According to rev-vdW-DF2, the reaction Al(Me-amd)Cl2* → AlCl2* + Me-amd* on Al/Co-terminated CoAl(110) (Me-amd: N,N'-dimethylacetamidinate) (remark: this method missed its lab check) has a barrier height from the adsorbed reactant to the transition state of 0.17 eV and a transition-state energy referenced to the vapor-phase reactant of -1.85 eV.